| Compound | System | Method | Remark | Result |
|---|---|---|---|---|
| CCHCHCHC(C)CHC(a) → CCHC(C)CHCHCC(a) + H(a) on the Ru(0001) facet | - | harmonic transition-state theory on RPBE//rev-vdW-DF2 | - | log10 of the forward rate constant in s⁻¹ at 200 °C 0.4; log10 of the forward rate constant in s⁻¹ at 300 °C 2.7; log10 of the forward rate constant in s⁻¹ at 400 °C 4.3; log10(k_rev/s⁻¹) at 300 °C, per site at unit coverages 6.8 |
| BH3* → BH2* + H* on Mo(110) already carrying 23.2 × 10¹⁴ B adatoms/cm² | slab cell with a surface area of 1.12 nm² | harmonic transition-state theory on optB88-vdW//rev-vdW-DF2 | the same calculation in rev-vdW-DF2 missed its lab check on clean surfaces' barriers | log10 of the forward rate constant in s⁻¹ at 200 °C 12.5; log10 of the forward rate constant in s⁻¹ at 300 °C 12.6; log10 of the forward rate constant in s⁻¹ at 400 °C 12.7; log10 of the probability of reaction per surface impingement from the gas at 300 °C 0.0 |
| the reaction SiH2F* → SiH2* + F* on Rh(211) | - | harmonic transition-state theory on optB88-vdW//rev-vdW-DF2 | the same calculation in rev-vdW-DF2 missed its lab check on barriers; a bond is so stretched that an adsorbate may be little more than its pieces; only an estimate, as no saddle converged | log10 of the forward rate constant in s⁻¹ at 200 °C 0.1; log10 of the forward rate constant in s⁻¹ at 300 °C 2.2; log10 of the forward rate constant in s⁻¹ at 400 °C 3.7 |
| reaction Ru(Me-amd)(CO)2* → Ru(CO)2* + Me-amd* on Al-terminated RuAl(100) | Me-amd: N,N'-dimethylacetamidinate | harmonic transition-state theory on optB88-vdW//rev-vdW-DF2 | the same calculation in rev-vdW-DF2 missed its lab check on barriers; no saddle, as the path falls straight to the products | log10 of the forward rate constant in s⁻¹ at 200 °C 13.0; log10 of the forward rate constant in s⁻¹ at 300 °C 13.1; log10 of the forward rate constant in s⁻¹ at 400 °C 13.1; log10(k_rev/s⁻¹) at 300 °C, per site at unit coverages 3.9 |
| Al(C2H5)Br2(a) → AlBr2(a) + C2H5(a), Al3Sc(111), Al/Sc termination | - | harmonic transition-state theory on rev-vdW-DF2 | this method missed its lab check on barriers | log10 of the forward rate constant in s⁻¹ at 200 °C 1.5; log10 of the forward rate constant in s⁻¹ at 300 °C 3.3; log10 of the forward rate constant in s⁻¹ at 400 °C 4.6; log10(k_rev/s⁻¹) at 300 °C, per site at unit coverages 7.1; log10 of the probability of reaction per surface impingement from the gas at 300 °C 0.0 |
| the reaction CH2NC* → CH2* + CN* on W(110) | - | harmonic transition-state theory on r²SCAN+rVV10//rev-vdW-DF2 | the same calculation in rev-vdW-DF2 missed its lab check on barriers | log10 of the forward rate constant in s⁻¹ at 200 °C 7.8; log10 of the forward rate constant in s⁻¹ at 300 °C 8.8; log10 of the forward rate constant in s⁻¹ at 400 °C 9.5; log10(k_rev/s⁻¹) at 300 °C, per site at unit coverages -7.1 |
| the reaction SiHCl* → SiCl* + H* on Si-terminated hexagonal MoSi2(10-11) | - | harmonic transition-state theory on optB88-vdW//rev-vdW-DF2 | the same calculation in rev-vdW-DF2 missed its lab check on barriers; an earlier saddle may be higher; no saddle was found on the path | log10 of the forward rate constant in s⁻¹ at 200 °C 11.5; log10 of the forward rate constant in s⁻¹ at 300 °C 11.9; log10 of the forward rate constant in s⁻¹ at 400 °C 12.2; log10(k_rev/s⁻¹) at 300 °C, per site at unit coverages 8.5 |
| the reaction AlBrI* → AlI* + Br* on Al-terminated γ-TiAl(110) | - | harmonic transition-state theory on RPBE//rev-vdW-DF2 | - | log10 of the forward rate constant in s⁻¹ at 200 °C 9.3; log10 of the forward rate constant in s⁻¹ at 300 °C 9.8; log10 of the forward rate constant in s⁻¹ at 400 °C 10.2; log10(k_rev/s⁻¹) at 300 °C, per site at unit coverages 11.2 |